Simulation summary

- non-crystalline SiO₂ with 4.1 surface OH groups per square nanometer, reaction O-H* + B2H6 → O-BH2* + BH3* + H2 (with further changes of bonds), cell footprint 1.45 nm², gas pressure set to 10 Pa: transition-state theory on ωB97M-V//r²SCAN+rVV10 (remark: r2SCAN+rVV10 missed its lab check on sticking probabilities; one patch of a glass that a learned potential made; other bonds change too; the slab has a lower form) log10 of the site-normalised net rate (s⁻¹) at 150 °C, parallel reactions not considered -6.5, log10 of the site-normalised net rate (s⁻¹) at 250 °C, parallel reactions not considered -5.1, log10 of the site-normalised net rate (s⁻¹) at 350 °C, parallel reactions not considered -4.1, log10 of the site-normalised net rate (s⁻¹) at 450 °C, parallel reactions not considered -3.4
- clean Mo(110), reaction HfCl4 → HfCl4* (between the inhibitors) at a full inhibitor layer of 3-hexyne (bound by hexyne → C6H9* + ½ H2; 3.3 per nm²), less one molecule per cell,, cell footprint 1.54 nm², gas pressure set to 10 Pa: transition-state theory on rev-vdW-DF2//r²SCAN+rVV10 (remark: not checked against measurements; from a constrained structure, not a true saddle; the top may be a constrained point on the way into the layer; with estimated vibrations) log10 of the site-normalised net rate (s⁻¹) at 150 °C, parallel reactions not considered 0.2, log10 of the site-normalised net rate (s⁻¹) at 250 °C, parallel reactions not considered 0.2, log10 of the site-normalised net rate (s⁻¹) at 350 °C, parallel reactions not considered -0.5
- amorphous HfO2 with 6.7 OH per nm², reaction [C3H7O]* + HfCp(NMe2)3 → NMe2* + [C3H7O]Hf(C5H5)(NMe2)2 (HfCp(NMe2)3 = (cyclopentadienyl)tris(dimethylamido)hafnium) at a full inhibitor layer of isopropanol (bound by iPrOH + OH* → C3H7O* + H2O; 5.0 per nm²), 1.19 nm² cell, gas at 10 Pa: transition-state theory on ωB97M-V//r²SCAN+rVV10 (remark: not checked against measurements; from a constrained structure, not a true saddle; one patch of a glass that a learned potential made; the final products' energy is unknown; with estimated vibrations) log10 of the site-normalised net rate (s⁻¹) at 150 °C, parallel reactions not considered -53.8, log10 of the site-normalised net rate (s⁻¹) at 250 °C, parallel reactions not considered -44.9, log10 of the site-normalised net rate (s⁻¹) at 350 °C, parallel reactions not considered -38.8
- bare W(110), reaction OctPO3H2 → C8H18O3P* + H* (by C-H scission; OctPO3H2 = octylphosphonic acid), 1.48 nm² cell, gas at 10 Pa: transition-state theory on optB88-vdW//r²SCAN+rVV10 (remark: r2SCAN+rVV10 missed its lab check on sticking probabilities; assumes that the H is carried off; crowded by its periodic images; with estimated vibrations) log10 of the site-normalised net rate (s⁻¹) at 150 °C, parallel reactions not considered 3.8, log10 of the site-normalised net rate (s⁻¹) at 250 °C, parallel reactions not considered 4.2, log10 of the site-normalised net rate (s⁻¹) at 350 °C, parallel reactions not considered 4.2, log10 of the site-normalised net rate (s⁻¹) at 450 °C, parallel reactions not considered 4.1
- clean Ru(0001), reaction Ru(EtCp)(dmpd) → C14H19Ru* + H* (by C-H scission; Ru(EtCp)(dmpd) = (2,4-dimethylpentadienyl)(ethylcyclopentadienyl)ruthenium) at a full inhibitor layer of aniline (bound by aniline → C6H6N* + ½ H2; 1.9 per nm²), cell footprint 1.57 nm², gas pressure set to 10 Pa: transition-state theory on rev-vdW-DF2//r²SCAN+rVV10 (remark: not checked against measurements; assumes that the H is carried off; with estimated vibrations) log10 of the site-normalised net rate (s⁻¹) at 150 °C, parallel reactions not considered 4.1, log10 of the site-normalised net rate (s⁻¹) at 250 °C, parallel reactions not considered 3.8, log10 of the site-normalised net rate (s⁻¹) at 350 °C, parallel reactions not considered 3.2
- NH₂/NH-terminated amorphous Si₃N₄ (4.3 NH₂/nm², 4.3 NH/nm²), reaction N-[C3H7Cl2Si]* + MoO2Cl2 → N-MoOCl2(O[C3H7Cl2Si])* at a full inhibitor layer of trichloro(propyl)silane (bound by Si(nPr)Cl3 + H* → SiC3H7Cl2* + HCl; 2.6 per nm²), less one molecule per cell,, cell footprint 1.16 nm², gas pressure set to 10 Pa: transition-state theory on optB88-vdW//r²SCAN+rVV10 (remark: not checked against measurements; an unconfirmed saddle; its edge-sharing tetrahedra may be unusually reactive; one patch of a glass that a learned potential made; the product can fall back, so it assumes a further step that takes 1 s; the slab has a lower form; with estimated vibrations) log10 of the site-normalised net rate (s⁻¹) at 250 °C, parallel reactions not considered -14.7, log10 of the site-normalised net rate (s⁻¹) at 400 °C, parallel reactions not considered -11.6, log10 of the site-normalised net rate (s⁻¹) at 550 °C, parallel reactions not considered -11.3
- bare Cu(111), reaction [C5H9O2]* + Hf(NMe2)4 → NMe2* + [C5H9O2]Hf(NMe2)3* (Hf(NMe2)4 = tetrakis(dimethylamido)hafnium) at a full inhibitor layer of pivalic acid (bound by tBuCOOH → C5H9O2* + ½ H2; 3.4 per nm²), less one molecule per cell,, 1.48 nm² cell, gas at 10 Pa: transition-state theory on r²SCAN+rVV10 (remark: not checked against measurements; a product has no bond to the surface, and might desorb; an unconfirmed saddle; the product can fall back, so it assumes a further step that takes 1 s; with estimated vibrations) log10 of the site-normalised net rate (s⁻¹) at 150 °C, parallel reactions not considered -6.4, log10 of the site-normalised net rate (s⁻¹) at 250 °C, parallel reactions not considered -4.5, log10 of the site-normalised net rate (s⁻¹) at 350 °C, parallel reactions not considered -6.4
- clean (100)-oriented TiN surface, reaction Ru(tmm)(CO)3 → Ru(tmm)(CO)2* + CO* (Ru(tmm)(CO)3 = tricarbonyl(trimethylenemethane)ruthenium) at a full inhibitor layer of butanal (bound by butanal → C4H7O* + ½ H2; 5.6 per nm²), cell footprint 1.78 nm², gas pressure set to 10 Pa: transition-state theory on optB88-vdW//r²SCAN+rVV10 (remark: not checked against measurements; a higher saddle may lie on the way; from a constrained structure, not a true saddle; its electronic state is in doubt; the inhibitors move aside, over an unknown barrier; the product can fall back, so it assumes a further step that takes 1 s; with estimated vibrations) log10 of the site-normalised net rate (s⁻¹) at 150 °C, parallel reactions not considered -23.8, log10 of the site-normalised net rate (s⁻¹) at 250 °C, parallel reactions not considered -20.4, log10 of the site-normalised net rate (s⁻¹) at 350 °C, parallel reactions not considered -19.2